Relaxed structures from a DFT study of interstitial C at the C core of the 90° Shockley partial in SiC (F-43m)

They can include metastable forms and reference structures, such as a clean host or a free molecule. Learned potentials proposed many of the starting structures, and made any amorphous part.

The defect in the dipole's cell (C289Si288, charge -1, net moment 1 μB), relaxed in r2SCAN:
577
Lattice="15.0888 -15.1411 0.0158 16.9147 15.1411 -0.0209 0 0 12.3218" pbc="T T T"
Si 17.459 -12.283 0.013
C 12.056 -10.415 0.009
Si 13.837 -9.779 0.01
C 8.443 -7.88 0.015
C 13.824 -7.883 0.007
Si 15.609 -7.253 0.007
C 15.645 -5.362 0.007
C 20.93 -5.377 0.007
Si 22.705 -4.78 0.021
Si 6.601 -4.695 0.011
Si 12.088 -4.716 0.003
Si 17.434 -4.731 0.006
C 22.76 -2.898 0.02
C 6.526 -2.803 0.006
C 12.19 -2.824 0.002
C 17.537 -2.843 0.005
Si 2.879 -2.195 0.011
Si 14.029 -2.197 0.005
C 2.622 -0.307 0.035
C 14.283 -0.314 0.006
Si 0.817 0.322 0.007
Si 16.083 0.323 -0.003
Si 6.052 0.363 0.018
C 16.272 2.212 0.002
C 27.272 2.156 -0.001
Si 18.076 2.844 0
Si 23.544 2.766 0.044
Si 29.045 2.826 -0.008
Si 12.82 2.9 0.001
C 18.151 4.735 0.003
C 23.547 4.691 0.017
C 12.865 4.764 0.004
Si 25.351 5.331 0.001
Si 14.628 5.378 0.003
Si 19.949 5.355 0.006
C 9.34 7.243 -0.004
C 14.637 7.254 0.002
C 19.966 7.255 0.002
Si 11.109 7.844 0.006
Si 16.401 7.888 -0.002
Si 21.756 7.888 0.006
C 11.093 9.696 0.019
C 16.367 9.774 -0.007
C 21.732 9.79 -0.004
Si 12.833 10.35 -0.009
Si 18.13 10.409 -0.008
C 18.037 12.298 -0.015
Si 24.539 -2.335 0.126
Si 10.907 0.502 0.141
C 25.073 -0.514 0.498
Si 8.81 0.508 1.168
C 26.596 -0.505 1.294
C 9.408 -2.732 1.45
C 13.054 -12.937 1.547
C 14.739 -10.406 1.549
C 20.032 -10.364 1.531
Si 16.507 -9.77 1.548
C 11.13 -7.887 1.546
C 16.493 -7.883 1.547
C 21.776 -7.878 1.538
Si 12.929 -7.255 1.548
Si 18.264 -7.246 1.546
C 12.964 -5.353 1.548
C 18.295 -5.365 1.546
C 7.55 -5.298 1.547
Si 9.366 -4.662 1.509
Si 14.77 -4.73 1.548
Si 20.074 -4.743 1.548
C 20.158 -2.86 1.544
Si 26.978 -2.338 1.528
Si 11.334 -2.152 1.528
Si 16.693 -2.204 1.543
C 22.164 -0.365 1.494
C 16.922 -0.317 1.53
Si 18.749 0.31 1.507
Si 30.174 0.308 1.514
C 3.263 2.231 1.534
C 13.642 2.22 1.542
C 18.956 2.2 1.533
C 8.446 2.321 1.467
Si 26.266 2.721 1.542
Si 20.797 2.804 1.537
Si 4.983 2.907 1.517
Si 10.197 2.949 1.526
Si 15.421 2.85 1.543
C 15.493 4.737 1.543
C 20.845 4.71 1.543
C 26.245 4.665 1.535
C 10.218 4.797 1.538
Si 6.697 5.408 1.508
Si 11.989 5.382 1.543
Si 17.274 5.368 1.542
C 17.291 7.259 1.54
C 22.667 7.251 1.547
Si 13.748 7.873 1.542
Si 19.071 7.891 1.54
C 13.717 9.748 1.54
C 19.043 9.787 1.534
Si 15.464 10.396 1.532
Si 20.822 10.431 1.534
C 15.378 12.28 1.519
Si 17.113 12.93 1.522
C 16.893 14.822 1.52
Si 14.814 -12.297 1.551
Si 11.13 -9.807 1.551
Si 23.546 -7.285 1.551
Si 7.545 -7.233 1.558
C 23.544 -5.439 1.558
Si 25.308 -4.863 1.592
C 25.301 -3.046 1.636
C 3.828 -2.813 1.555
C 14.874 -2.837 1.55
Si 21.943 -2.254 1.557
Si 5.612 -2.144 1.569
C 5.34 -0.256 1.614
C 11.749 -0.3 1.591
Si 3.485 0.345 1.565
Si 13.492 0.328 1.561
C 24.382 2.121 1.613
Si 22.656 5.323 1.564
C 11.99 7.241 1.55
Si 23.963 0.239 1.726
C 9.088 -0.276 2.894
Si 8.598 -2.104 3.022
C 29.282 -0.337 3.013
Si 27.378 0.247 2.98
Si 21.325 0.275 3.041
Si 7.577 2.952 3.016
C 7.58 4.805 3.043
C 15.718 -12.926 3.089
Si 17.466 -12.284 3.093
C 12.048 -10.427 3.088
C 17.397 -10.399 3.088
Si 13.831 -9.786 3.088
Si 19.152 -9.755 3.082
C 8.442 -7.887 3.095
C 13.822 -7.889 3.087
C 19.136 -7.881 3.084
Si 15.607 -7.257 3.086
Si 20.902 -7.26 3.081
Si 10.235 -7.234 3.084
C 15.643 -5.367 3.086
C 20.913 -5.399 3.087
C 10.255 -5.304 3.071
Si 22.682 -4.805 3.095
Si 12.078 -4.706 3.088
Si 17.431 -4.734 3.086
Si 6.652 -4.639 3.093
C 22.714 -2.963 3.097
C 27.856 -2.903 3.089
C 12.159 -2.806 3.097
C 17.529 -2.848 3.083
C 6.647 -2.669 3.092
Si 2.87 -2.198 3.088
Si 14.018 -2.192 3.092
Si 19.324 -2.223 3.082
C 2.629 -0.306 3.087
C 14.284 -0.309 3.114
C 19.526 -0.335 3.063
Si 0.827 0.323 3.071
Si 10.859 0.347 3.092
Si 16.092 0.322 3.089
C 11.011 2.238 3.061
C 16.279 2.211 3.08
C 21.659 2.159 3.101
C 27.235 2.153 3.061
C 5.822 2.354 3.069
Si 18.083 2.839 3.077
Si 29.025 2.808 3.06
Si 12.787 2.855 3.077
C 12.845 4.735 3.082
C 18.157 4.734 3.079
C 23.548 4.67 3.123
Si 25.352 5.319 3.085
Si 9.342 5.405 3.073
Si 14.617 5.363 3.081
Si 19.956 5.356 3.083
C 14.629 7.244 3.081
C 9.339 7.256 3.081
C 19.977 7.264 3.079
Si 11.109 7.85 3.097
Si 16.396 7.883 3.079
Si 21.772 7.902 3.083
C 11.093 9.697 3.117
C 16.362 9.77 3.073
C 21.763 9.828 3.074
Si 12.827 10.361 3.085
Si 18.125 10.406 3.071
C 18.031 12.295 3.063
Si 14.469 12.918 3.051
Si 24.468 -2.356 3.171
Si 6.015 0.504 3.216
Si 23.544 2.732 3.173
C 24.312 -0.532 3.315
Si 8.105 0.513 4.252
C 23.489 -0.602 4.538
C 13.039 -12.941 4.623
Si 14.807 -12.303 4.628
C 14.734 -10.411 4.629
C 20.031 -10.36 4.631
Si 11.147 -9.787 4.63
Si 16.503 -9.775 4.628
C 11.139 -7.876 4.623
C 16.487 -7.889 4.627
C 21.78 -7.874 4.621
Si 12.933 -7.251 4.626
Si 18.258 -7.254 4.624
Si 23.549 -7.27 4.635
Si 7.543 -7.237 4.635
C 12.968 -5.354 4.623
C 18.282 -5.379 4.627
C 23.548 -5.417 4.643
C 7.549 -5.303 4.632
Si 20.056 -4.766 4.628
Si 9.363 -4.665 4.623
Si 14.772 -4.732 4.625
C 20.117 -2.902 4.629
C 3.811 -2.832 4.622
C 14.877 -2.843 4.626
C 9.4 -2.736 4.62
Si 21.893 -2.326 4.641
Si 26.98 -2.271 4.635
Si 16.69 -2.207 4.624
Si 5.577 -2.145 4.628
C 22.036 -0.454 4.585
C 26.806 -0.391 4.607
C 16.917 -0.321 4.625
Si 3.422 0.336 4.646
Si 13.428 0.339 4.649
Si 18.718 0.313 4.615
Si 30.158 0.305 4.572
C 3.256 2.23 4.622
C 13.631 2.22 4.622
C 18.94 2.203 4.622
C 8.437 2.323 4.55
Si 15.419 2.846 4.619
Si 20.771 2.814 4.629
Si 26.333 2.791 4.636
Si 4.979 2.913 4.62
Si 10.192 2.904 4.599
C 15.491 4.733 4.621
C 20.836 4.718 4.628
C 26.28 4.705 4.622
C 10.215 4.769 4.608
Si 22.648 5.331 4.644
Si 6.7 5.407 4.594
Si 11.983 5.373 4.624
Si 17.274 5.364 4.619
C 11.988 7.236 4.634
C 17.29 7.255 4.618
C 22.664 7.255 4.627
Si 13.748 7.869 4.622
Si 19.07 7.886 4.618
C 13.719 9.742 4.62
C 19.039 9.78 4.611
Si 15.464 10.397 4.611
Si 20.816 10.421 4.612
C 15.377 12.285 4.598
Si 17.114 12.932 4.6
C 16.899 14.824 4.583
Si 25.306 -4.808 4.676
C 25.299 -2.967 4.708
Si 11.291 -2.155 4.652
C 5.166 -0.282 4.682
C 11.567 -0.27 4.696
C 24.559 2.123 4.732
Si 25.032 0.221 5.034
C 7.826 -0.283 5.961
Si 8.319 -2.138 6.093
C 29.403 -0.341 6.141
Si 21.35 0.269 6.144
Si 27.613 0.259 6.117
C 5.874 2.258 6.145
Si 7.587 2.938 6.102
C 7.579 4.793 6.128
Si 9.344 5.393 6.146
C 18.037 12.298 6.144
Si 14.482 12.907 6.145
C 15.712 -12.927 6.17
Si 17.459 -12.284 6.172
C 12.056 -10.415 6.172
C 17.396 -10.397 6.169
Si 13.836 -9.78 6.171
Si 19.148 -9.74 6.164
C 8.441 -7.885 6.176
C 13.822 -7.884 6.168
C 19.137 -7.87 6.165
Si 15.606 -7.255 6.168
Si 20.907 -7.25 6.162
Si 10.239 -7.244 6.164
C 15.639 -5.366 6.169
C 20.925 -5.383 6.168
C 10.269 -5.33 6.151
Si 22.702 -4.777 6.186
Si 6.601 -4.696 6.171
Si 12.087 -4.717 6.163
Si 17.427 -4.736 6.167
C 22.74 -2.912 6.197
C 27.862 -2.92 6.169
C 6.526 -2.804 6.166
C 12.189 -2.825 6.163
C 17.521 -2.849 6.168
Si 2.879 -2.195 6.17
Si 14.026 -2.199 6.166
Si 19.315 -2.223 6.165
Si 24.491 -2.21 6.238
C 2.623 -0.307 6.193
C 14.28 -0.316 6.167
C 19.531 -0.334 6.158
Si 0.818 0.321 6.165
Si 16.077 0.321 6.159
Si 6.052 0.363 6.178
C 16.27 2.209 6.162
C 21.657 2.16 6.16
C 27.275 2.156 6.171
C 11.068 2.347 6.154
Si 23.534 2.736 6.218
Si 18.074 2.842 6.161
Si 29.044 2.827 6.156
Si 12.821 2.899 6.161
C 18.15 4.734 6.162
C 23.543 4.674 6.185
C 12.866 4.764 6.164
Si 25.348 5.322 6.163
Si 14.629 5.378 6.162
Si 19.948 5.354 6.166
C 9.341 7.247 6.155
C 14.638 7.254 6.162
C 19.966 7.254 6.161
Si 11.105 7.86 6.174
Si 16.401 7.888 6.157
Si 21.756 7.885 6.164
C 11.086 9.719 6.197
C 16.367 9.774 6.152
C 21.732 9.789 6.155
Si 12.831 10.358 6.161
Si 18.13 10.409 6.151
Si 10.908 0.502 6.3
C 25.187 -0.452 6.867
Si 8.81 0.507 7.328
C 26.661 -0.485 7.538
C 9.407 -2.733 7.61
C 8.446 2.321 7.627
C 13.061 -12.935 7.709
Si 14.818 -12.295 7.712
C 14.741 -10.405 7.71
C 20.032 -10.365 7.692
Si 11.13 -9.806 7.712
Si 16.507 -9.77 7.709
C 11.129 -7.887 7.708
C 16.491 -7.884 7.707
C 21.778 -7.88 7.699
Si 12.928 -7.255 7.709
Si 23.549 -7.286 7.709
Si 7.543 -7.233 7.718
Si 18.262 -7.249 7.706
C 12.963 -5.353 7.71
C 18.29 -5.368 7.706
C 23.545 -5.443 7.718
C 7.549 -5.298 7.707
Si 20.067 -4.751 7.706
Si 9.366 -4.662 7.669
Si 14.768 -4.731 7.71
C 20.14 -2.868 7.706
C 3.829 -2.812 7.715
C 14.868 -2.838 7.714
Si 21.921 -2.277 7.714
Si 26.967 -2.332 7.713
Si 11.333 -2.152 7.689
Si 16.683 -2.205 7.709
Si 5.612 -2.143 7.729
C 22.16 -0.382 7.663
C 16.895 -0.318 7.708
Si 3.485 0.344 7.725
Si 13.491 0.327 7.723
Si 18.704 0.314 7.694
Si 30.201 0.311 7.68
C 3.263 2.23 7.695
C 13.642 2.218 7.703
C 18.942 2.204 7.703
Si 26.27 2.722 7.712
Si 15.42 2.849 7.704
Si 20.782 2.815 7.707
Si 4.983 2.906 7.678
Si 10.198 2.949 7.686
C 15.494 4.736 7.702
C 20.839 4.718 7.709
C 26.243 4.666 7.7
C 10.219 4.797 7.698
Si 22.652 5.326 7.724
Si 6.698 5.407 7.669
Si 11.989 5.383 7.702
Si 17.273 5.369 7.702
C 11.991 7.243 7.71
C 17.291 7.259 7.699
C 22.666 7.252 7.707
Si 13.75 7.872 7.703
Si 19.071 7.892 7.699
C 13.721 9.745 7.702
C 19.043 9.788 7.694
Si 15.467 10.394 7.694
Si 20.822 10.431 7.694
C 15.385 12.277 7.683
Si 17.119 12.93 7.684
C 16.91 14.821 7.684
Si 25.289 -4.808 7.763
C 25.249 -2.966 7.822
C 5.341 -0.256 7.775
C 11.748 -0.3 7.752
C 24.374 2.119 7.814
Si 23.929 0.238 8.029
C 9.087 -0.276 9.054
Si 27.451 0.263 9.126
C 12.054 -10.42 9.249
C 17.397 -10.4 9.249
Si 13.836 -9.782 9.249
Si 19.151 -9.757 9.243
C 13.824 -7.886 9.248
C 19.133 -7.886 9.245
Si 15.608 -7.255 9.247
Si 20.897 -7.269 9.241
Si 10.235 -7.232 9.245
C 15.644 -5.365 9.247
C 20.904 -5.414 9.246
C 10.255 -5.303 9.232
Si 22.672 -4.841 9.249
Si 12.078 -4.705 9.249
Si 17.431 -4.733 9.246
C 17.529 -2.847 9.247
Si 2.873 -2.198 9.249
Si 19.322 -2.221 9.244
Si 8.598 -2.104 9.183
C 19.534 -0.332 9.229
C 29.316 -0.336 9.179
Si 0.835 0.323 9.235
Si 21.34 0.268 9.195
C 11.011 2.237 9.221
C 16.274 2.213 9.245
C 27.255 2.166 9.225
C 5.822 2.353 9.23
Si 18.076 2.846 9.243
Si 29.038 2.82 9.221
Si 12.786 2.854 9.237
Si 7.577 2.951 9.176
C 12.846 4.733 9.241
C 18.154 4.74 9.243
C 7.58 4.804 9.204
Si 25.351 5.327 9.245
Si 9.343 5.403 9.234
Si 14.618 5.362 9.241
Si 19.952 5.363 9.246
C 14.632 7.241 9.241
C 9.34 7.254 9.241
C 19.975 7.269 9.241
Si 16.398 7.882 9.239
Si 21.771 7.906 9.243
C 16.366 9.768 9.234
C 21.763 9.831 9.234
Si 12.832 10.356 9.245
Si 18.128 10.406 9.233
C 18.035 12.295 9.225
Si 14.475 12.914 9.213
C 15.72 -12.926 9.251
Si 17.467 -12.284 9.254
C 8.441 -7.883 9.256
Si 6.652 -4.638 9.253
C 22.675 -3.017 9.25
C 27.863 -2.913 9.252
C 12.158 -2.806 9.26
C 6.647 -2.668 9.253
Si 14.016 -2.192 9.257
C 2.634 -0.306 9.25
C 14.276 -0.308 9.281
Si 10.858 0.347 9.254
Si 16.079 0.325 9.26
C 21.65 2.161 9.263
Si 23.529 2.761 9.34
C 23.542 4.688 9.287
Si 11.108 7.853 9.251
C 11.093 9.704 9.268
Si 24.363 -2.346 9.388
Si 6.015 0.503 9.377
C 23.843 -0.511 9.875
Si 8.105 0.513 10.413
C 22.306 -0.498 10.579
C 26.768 -0.382 10.687
Si 30.17 0.308 10.735
C 8.437 2.322 10.711
C 16.905 14.824 10.749
C 13.045 -12.938 10.784
Si 14.812 -12.3 10.79
C 14.737 -10.408 10.79
C 20.031 -10.361 10.792
Si 11.15 -9.782 10.79
Si 16.505 -9.773 10.789
C 11.14 -7.872 10.784
C 16.49 -7.886 10.788
C 21.779 -7.877 10.782
Si 18.261 -7.251 10.785
Si 23.549 -7.279 10.796
Si 7.543 -7.232 10.796
Si 12.935 -7.249 10.787
C 12.97 -5.352 10.784
C 18.288 -5.373 10.787
C 23.547 -5.427 10.802
C 7.549 -5.3 10.793
Si 20.064 -4.762 10.785
Si 25.308 -4.827 10.823
Si 9.363 -4.664 10.784
Si 14.774 -4.729 10.787
C 20.136 -2.888 10.786
C 3.812 -2.831 10.784
C 14.88 -2.841 10.789
C 9.399 -2.735 10.781
Si 21.914 -2.325 10.774
Si 26.971 -2.276 10.773
Si 11.29 -2.154 10.814
Si 16.694 -2.203 10.787
Si 5.577 -2.144 10.79
C 5.167 -0.282 10.844
C 16.925 -0.317 10.788
Si 3.423 0.336 10.81
Si 13.423 0.34 10.814
Si 18.731 0.317 10.773
C 3.256 2.23 10.785
C 13.629 2.221 10.784
C 18.939 2.208 10.783
Si 15.416 2.848 10.783
Si 20.769 2.822 10.785
Si 26.344 2.805 10.792
Si 4.979 2.912 10.782
Si 10.192 2.904 10.76
C 15.49 4.735 10.783
C 20.835 4.725 10.788
C 26.281 4.713 10.78
C 10.215 4.768 10.769
Si 22.644 5.346 10.805
Si 6.699 5.405 10.755
Si 11.984 5.369 10.782
Si 17.272 5.367 10.783
C 11.99 7.231 10.787
C 17.289 7.256 10.78
C 22.662 7.264 10.788
Si 13.75 7.864 10.782
Si 19.07 7.888 10.781
C 13.724 9.735 10.778
C 19.039 9.781 10.774
Si 15.467 10.394 10.771
Si 20.817 10.422 10.774
C 15.382 12.283 10.758
Si 17.118 12.931 10.761
C 25.287 -2.979 10.861
C 11.564 -0.269 10.859
C 24.562 2.144 10.883
Si 25.015 0.25 11.064
C 7.826 -0.283 12.122
Si 21.499 0.265 12.219
Si 27.573 0.257 12.235
C 15.712 -12.926 12.333
C 17.396 -10.396 12.33
Si 19.149 -9.739 12.325
C 19.138 -7.866 12.326
Si 10.24 -7.241 12.325
Si 20.909 -7.248 12.323
C 10.27 -5.328 12.312
C 27.862 -2.923 12.308
Si 19.34 -2.217 12.32
Si 8.319 -2.137 12.255
C 19.618 -0.334 12.27
C 29.373 -0.341 12.286
C 21.684 2.165 12.297
C 5.874 2.258 12.307
C 11.067 2.347 12.316
Si 7.587 2.937 12.264
C 7.578 4.792 12.29
Si 9.344 5.39 12.309
Si 14.48 12.905 12.296
